Computed values

r²SCAN+rVV10 gives the (210) surface of KTlTe [Pnma] an ionization potential (IP) of 3.7 eV.

r²SCAN predicts that a (411) slab of La3Cu3Bi4 [I-43d] has a specific surface energy of 0.9 J m-2.

HSE06 predicts that In2SeS [R3m] has a calculated bandgap of 1.5 eV.

r²SCAN gives NaCu3Hf2O6 [C2/m] a ΔHf of -2.3 eV/atom.